Computed values

Task: estimate the r2SCAN on r2SCAN+rVV10 geometries result for one NH3 molecule in a-GeO$_{2}$ (at one cell's lowest site, centred 2.35 Å from the nearest atom of the undisturbed glass, closest contact N to Ge 2.09 Å) (remark: not checked against measurements; a learned potential made the glass).
Answer: solution energy (from the free gas, negative if bound) -0.97 eV

Q: What does PBEsol on HSE06 geometries give for a $\mathrm{N_{O}}$-$\mathrm{Y_{Ti}}$ pair in anatase titanium dioxide (#141) (charge +1, spin 1/2, about Cs symmetry, nucleus: Ti with 5 O at 1.79 to 2.03 Å and 1 N at 2.13 Å, 2.13 Å from the atom with the most spin)?
A: The isotropic ⁴⁷Ti hyperfine coupling a is 2.05 MHz, the axial ⁴⁷Ti hyperfine coupling b (A∥ = a + 2b) is 0.22 MHz, the quadrupole coupling eQVzz/h of ⁴⁷Ti is 32.3 MHz and the net spin on the atom (in its Voronoi cell) is -0.002 electrons.

Task: estimate the r2SCAN with HSE06 band edges result for the point defect $\mathrm{Mg_{i}}$ in rhombohedral barium titanate (with the pure elements as reservoirs) (remark: a lower state may be missing; not checked against measurements).
Answer: formation energy with Fermi level in mid gap -0.01 eV and most stable charge with Fermi level in mid gap 2 e

Q: What does B3LYP-D4/C-PCM give for the third transition state in the aqueous cleavage of the Si-N bond of Si(NH2)2(OH)-N(SiH3)2 (a cluster model of silicon nitride) by HF2⁻ with NH4⁺ (3 further explicit waters, etchant at 1 mol/L, its parts already together, associative path; at this point: Si-F forms)?
A: The Si-N distance (bond to the leaving group) is 1.735 Å, the magnitude of the imaginary frequency is 101 cm-1, the Si-F distance (forming bond) is 2.718 Å and the angle between the forming bond and the bond to the leaving group is 170 degrees.

Q: What does r2SCAN+rVV10 give for P21/c Hf$_{0.5}$Zr$_{0.5}$O$_{2}$ with 6.25% of the cations replaced by Mg, charge-balanced by O vacancies at 3.12% site concentration (clamped to the polar phase's (001) plane at +2% biaxial strain, in its own lowest orientation, one quasi-random Hf15Zr15Mg2O62 cell)?
A: The mean Bader charge of Hf is 2.71 e.

Q: What does rev-vdW-DF2 on r2SCAN+rVV10 geometries give for the reaction Ge-S + H2S → Ge-SH + H-S of one molecule with one Ge-S bond in a-GeS$_{2}$ (at one 2.26 Å bond picked as typical, with the attacked Ge bonded to 4 S, and the leaving S to 2 Ge at an angle of 82° to the bond) (remark: the same calculation in r2SCAN+rVV10 missed its lab check on reaction energies; a learned potential made the glass)?
A: The reaction energy (from the free gas and the empty glass, negative if favourable) is 0.15 eV.

Task: estimate the HSE06 result for Au on Cd's site in Mg3CdTe4 (P-43m) (an ordered alloy) (remark: a further charge may be stable).
Answer: highest stable charge 0.00 e and lowest stable charge -1 e

Q: What does r2SCAN give for an O atom (bonded to 2 In, 1 Ga and 1 Zn; 3.65 Å from the defect) at an O vacancy holding one H (charge -1; as H on metal; the missing O was bonded to 1 In, 1 Ga and 1 Zn; nearest metals Ga at 1.7 Å, Zn at 1.7 Å, In at 2.4 Å, Ga at 2.6 Å and In at 2.9 Å) in amorphous InGaZnO$_{4}$ (remark: not checked against measurements; a learned potential made the glass; it may ionize in a larger cell; metals trap two of the electrons, and in HSE06 such forms are almost never as stable as charge +1; without the cell's charged background, about 0.2 eV higher per unit of positive charge; with the core hole its sign may differ)?
A: The initial-state O 1s binding-energy shift (relative to its element's mean in the defect-free film) is -0.11 eV and the initial-state O 1s binding-energy shift (relative to the same atom without the defect) is -0.16 eV.

Task: estimate the HSE06-D3(BJ)//r2SCAN+rVV10 result for the etch step (*Ge)(*GeF)2GeF + HCl(g) → (*Ge)(*GeF)GeClF + *GeHF (HCl breaking the Ge-Ge chain bond) on slab of Ge(110) whose top-layer atoms are each capped with one F (1.36 nm² cell) (remark: not checked against measurements).
Answer: adsorption energy before reaction (negative if bound) -0.28 eV and reaction energy (from the separated reactants to the product) 0.56 eV

Task: estimate the PBE0-D3(BJ)/SMD//B3LYP-D4 result for hydrated HF and H$_{3}$O⁺ cleaving the Ge-Ge bond of GeH(GeH$_{3}$)$_{2}$-GeH$_{3}$, a cluster model of Ge (3 further explicit waters, etchant at 1 mol/L, its parts already together, dissociative path) (remark: this method missed its lab check; the change with temperature is unreliable; ωB97M-V's barriers for Ge and SiGe are far above those from measured etch rates).
Answer: log10 of the Eyring rate per bond in s⁻¹ (80 °C, 1 mol/L of preassociated etchant) -13.7

Q: What does r2SCAN-D4//ωB97X-D3(BJ) give for the vapor-phase reaction of the amidinate Ir(Me-amd)(CO) with CH$_{3}$OH yielding IrH(Me-amd)(CH$_{3}$O)(CO) (Me-amd: N,N'-dimethylacetamidinate) (remark: the same calculation in ωB97M-V missed its lab check on activation energies)?
A: The activation enthalpy at 298 K (from separated reactants, singlet path) is -73.0 kJ/mol.

Task: estimate the r2SCAN+rVV10 result for a top Mn atom (originally bonded to 5 Cl) carrying 2 HCOO (the surface has 2 Cl fewer) on (10$\bar{1}$4) MnCl$_{2}$ surface (1.58 nm² cell).
Answer: Bader charge of the Mn atom 1.46 e, total Bader charge of the ligands -1.57 e, outward displacement of the Mn atom 0.08 Å, length of the Mn atom's shortest bond to the surface 2.37 Å and number of the Mn atom's remaining bonds to the surface 3

Task: estimate the ωB97X-D3(BJ) result for the gas-phase ligand exchange Ti(N(CH3)2)2Cl2 + SiH2Cl2 → Ti(N(CH3)2)Cl3 + SiH2ClN(CH3)2.
Answer: transition-state entropy at 298 K and 1 bar (relative to the separated reactants, singlet path, step 1 of 2) -196.8 J/(mol K) and zero-point contribution to the transition-state enthalpy (relative to the separated reactants, singlet path, step 1 of 2) 5.0 kJ/mol

Q: What does HSE06 give for a $\mathrm{Mg_{Al}}$-$\mathrm{Y_{Al}}$ pair in aluminum nitride (charge +1, spin 1, about C1 symmetry, nucleus: N with 3 Al at 1.90 to 1.94 Å and 1 Mg at 2.11 Å, 3.09 Å from the atom with the most spin)?
A: The isotropic ¹⁴N hyperfine coupling a is 8.82 MHz, the axial ¹⁴N hyperfine coupling b (A∥ = a + 2b) is 16.2 MHz, the quadrupole coupling eQVzz/h of ¹⁴N is 5.28 MHz, the field-gradient asymmetry η is 0.01, the net spin on the atom (in its Voronoi cell) is 0.680 electrons and the net s spin on the atom (in its PAW sphere) is 0.015 electrons.

Q: What does HSE06 at r2SCAN's lattice give for Al on Zn's site next to a vacancy of Zn in zinc-blende ZnS (F-43m) (charge -1, Cs symmetry, local vibrational mode: the 2nd highest of 5 found about its light atoms) (remark: the defect has a further local mode, which wasn't calculated)?
A: The harmonic wavenumber (64-site cell, one k-point) is 421 cm-1.

Q: What does DD-PBE0 on HSE06 geometries give for a $\mathrm{C_{B}}$-$\mathrm{Mg_{B}}$ pair in h-boron nitride (at the measured lattice, charge +1, spin 1/2, about C1 symmetry)?
A: The net spin on all the B atoms is 0.02 electrons, the net spin on all the C atoms is 0.00 electrons, the net spin on all the Mg atoms is 0.00 electrons and the net spin on all the N atoms is 0.98 electrons.